Simulation summary

monoclinic Zn₂Si₂As₃P (space group #5) was studied in r2SCAN meta-GGA (remark: signs depend on the cell's orientation), where its r61^el equals -2.22 pm/V, its r12^el equals -2.19 pm/V, its r43^el equals 2.06 pm/V, its r32^el equals 2.05 pm/V, its r41^el equals 1.74 pm/V and its r63^el equals 1.70 pm/V.
tetragonal Mg₂B₂₄C (space group #118) was studied in r2SCAN meta-GGA (remark: signs depend on the cell's orientation), where its r13^el equals -0.35 pm/V and its r51^el equals -0.36 pm/V.
tetragonal CdZnS₂ (space group #122) was studied in r2SCAN meta-GGA (remark: signs depend on the cell's orientation), where its r63^el equals -1.72 pm/V and its r41^el equals -1.74 pm/V.
Within r2SCAN meta-GGA, rhombohedral ScNbNi₂Sn₂ (space group #160) (remark: signs depend on the cell's orientation) is found to have a r33^el of -2.92 pm/V, a r22^el of -0.04 pm/V, a r13^el of 0.60 pm/V and a r51^el of 0.65 pm/V.
tetragonal BaSr₂CaSb₂O (space group #107) was studied in r2SCAN and r2SCAN+rVV10 (remark: signs depend on the cell's orientation), where its r33^el equals 1.28 pm/V, its r13^el equals -0.80 pm/V and its r51^el equals -0.85 pm/V.
C2H6KN4O4P (space group Fdd2) was studied in r2SCAN and r2SCAN+rVV10 (remark: signs depend on the cell's orientation), where its r42^el equals 0.65 pm/V, its r13^el equals -0.55 pm/V, its r51^el equals -0.59 pm/V, its r23^el equals 0.55 pm/V and its r33^el equals -0.04 pm/V.
monoclinic Sr₃CaHf₄O₁₂ (space group #6) was studied in r2SCAN meta-GGA (remark: signs depend on the cell's orientation), where its r11^el equals -0.12 pm/V, its r62^el equals 0.06 pm/V, its r42^el equals -0.04 pm/V, its r31^el equals 0.04 pm/V, its r53^el equals 0.04 pm/V and its r13^el equals 0.00 pm/V.
MgHgSi2P4 (space group I-4) was studied in r2SCAN meta-GGA (remark: signs depend on the cell's orientation), where its r63^el equals 3.04 pm/V, its r41^el equals 3.20 pm/V, its r13^el equals -0.10 pm/V and its r51^el equals -0.11 pm/V.
alpha-trisilicon tetranitride was studied in r2SCAN meta-GGA (remark: signs depend on the cell's orientation), where its r51^el equals 0.11 pm/V, its r13^el equals 0.11 pm/V, its r33^el equals -0.11 pm/V and its r11^el equals -0.08 pm/V.
orthorhombic germanium(II) oxide (space group #29) was studied in r2SCAN and r2SCAN+rVV10 (remark: signs depend on the cell's orientation), where its r23^el equals -0.27 pm/V, its r33^el equals -1.08 pm/V, its r42^el equals -0.26 pm/V, its r13^el equals 0.12 pm/V and its r51^el equals 0.11 pm/V.
Within r2SCAN meta-GGA, tetragonal Na₆PbO₅ (space group #107) (remark: signs depend on the cell's orientation) is found to have a r33^el of -1.68 pm/V, a r13^el of -0.55 pm/V and a r51^el of -0.57 pm/V.
ZnAl2TeSe3 (space group P1) was studied in r2SCAN and r2SCAN+rVV10 (remark: signs depend on the cell's orientation), where its r41^el equals -2.05 pm/V, its r52^el equals -2.05 pm/V, its r63^el equals -2.07 pm/V, its r11^el equals -0.42 pm/V, its r53^el equals -0.35 pm/V and its r23^el equals -0.42 pm/V.
Na2UTeO7 (space group Ama2) was studied in r2SCAN meta-GGA (remark: signs depend on the cell's orientation), where its r13^el equals -0.49 pm/V, its r51^el equals -0.55 pm/V, its r42^el equals 0.33 pm/V, its r33^el equals -0.01 pm/V and its r23^el equals 0.29 pm/V.
Within r2SCAN meta-GGA, tetragonal YIn(AsO₄)₂ (space group #119) (remark: signs depend on the cell's orientation) is found to have a r13^el of 0.08 pm/V and a r51^el of 0.07 pm/V.
Within r2SCAN and r2SCAN+rVV10, Sr4SbAsO (space group I4mm) (remark: signs depend on the cell's orientation) is found to have a r13^el of 0.41 pm/V, a r33^el of -0.56 pm/V and a r51^el of 0.43 pm/V.
GaAl3N4 (space group Cm) was studied in r2SCAN meta-GGA (remark: signs depend on the cell's orientation), where its r51^el equals 0.06 pm/V, its r11^el equals 0.30 pm/V, its r13^el equals 0.06 pm/V, its r21^el equals 0.00 pm/V, its r33^el equals 0.02 pm/V and its r62^el equals 0.00 pm/V.
orthorhombic BeSeO₃·H₂O (space group #19) was studied in r2SCAN meta-GGA (remark: signs depend on the cell's orientation), where its r63^el equals -0.06 pm/V, its r52^el equals -0.06 pm/V and its r41^el equals -0.05 pm/V.
hexagonal Ba₃As₂P (space group #189) was studied in r2SCAN and r2SCAN+rVV10 (remark: signs depend on the cell's orientation), where its r11^el equals 0.28 pm/V.
Within r2SCAN meta-GGA, orthorhombic barium nitridoborate (space group #19) (remark: signs depend on the cell's orientation) is found to have a r52^el of -0.01 pm/V, a r63^el of -0.01 pm/V and a r41^el of -0.01 pm/V.
Within r2SCAN meta-GGA, hexagonal barium zirconium trisilicate (space group #188) (remark: signs depend on the cell's orientation) is found to have a r22^el of -0.25 pm/V.
orthorhombic SmBS₃ (space group #33) was studied in r2SCAN meta-GGA (remark: signs depend on the cell's orientation), where its r42^el equals -1.97 pm/V, its r23^el equals -1.96 pm/V, its r33^el equals 1.73 pm/V, its r51^el equals 0.43 pm/V and its r13^el equals 0.46 pm/V.
Within r2SCAN meta-GGA, monoclinic LaYO₂(O₂) (space group #8) (remark: signs depend on the cell's orientation) is found to have a r13^el of 0.66 pm/V, a r53^el of -0.58 pm/V, a r21^el of -0.11 pm/V, a r62^el of -0.11 pm/V, a r31^el of -0.59 pm/V and a r42^el of -0.20 pm/V.
Within r2SCAN meta-GGA, Mg2SnSiP4 (space group I-4) (remark: signs depend on the cell's orientation) is found to have a r63^el of 3.11 pm/V, a r41^el of 2.92 pm/V, a r51^el of 0.90 pm/V and a r13^el of 0.96 pm/V.
trigonal Ge₃Te₂Se (space group #156) was studied in r2SCAN and r2SCAN+rVV10 (remark: signs depend on the cell's orientation), where its r51^el equals 6.07 pm/V, its r22^el equals -4.40 pm/V, its r13^el equals 4.81 pm/V and its r33^el equals 0.40 pm/V.
Within r2SCAN and r2SCAN+rVV10, tetragonal Al₂GeTe (space group #122) (remark: signs depend on the cell's orientation) is found to have a r63^el of 2.80 pm/V and a r41^el of 2.85 pm/V.
orthorhombic Bi₂OS₂ (space group #36) was studied in r2SCAN meta-GGA (remark: signs depend on the cell's orientation), where its r33^el equals -3.11 pm/V, its r42^el equals 0.89 pm/V, its r23^el equals 0.77 pm/V, its r51^el equals 0.45 pm/V and its r13^el equals 0.34 pm/V.
Within r2SCAN meta-GGA, RhPSe (space group P213) (remark: signs depend on the cell's orientation) is found to have a r41^el of 0.26 pm/V.
Within r2SCAN meta-GGA, AgMgPO4 (space group I-4) (remark: signs depend on the cell's orientation) is found to have a r13^el of 0.54 pm/V, a r51^el of 0.54 pm/V, a r63^el of 0.06 pm/V and a r41^el of 0.06 pm/V.
tetragonal Mg₂SnGeP₄ (space group #82) was studied in r2SCAN meta-GGA (remark: signs depend on the cell's orientation), where its r63^el equals -3.62 pm/V, its r41^el equals -3.36 pm/V, its r51^el equals 0.46 pm/V and its r13^el equals 0.49 pm/V.
Within r2SCAN meta-GGA, CdZnSi2P4 (space group I-4) (remark: signs depend on the cell's orientation) is found to have a r41^el of -2.89 pm/V, a r63^el of -2.88 pm/V, a r51^el of 0.07 pm/V and a r13^el of 0.07 pm/V.
monoclinic MgZn₃S₄ (space group #6) was studied in r2SCAN meta-GGA (remark: signs depend on the cell's orientation), where its r11^el equals 1.09 pm/V, its r33^el equals -0.55 pm/V, its r42^el equals 0.48 pm/V, its r21^el equals -0.52 pm/V, its r23^el equals 0.47 pm/V and its r62^el equals -0.52 pm/V.
Within r2SCAN meta-GGA, monoclinic NaVO₂F₂ (space group #4) (remark: signs depend on the cell's orientation) is found to have a r22^el of 7.88 pm/V, a r12^el of 0.62 pm/V, a r61^el of 0.35 pm/V, a r52^el of -0.21 pm/V, a r32^el of -0.49 pm/V and a r43^el of -0.32 pm/V.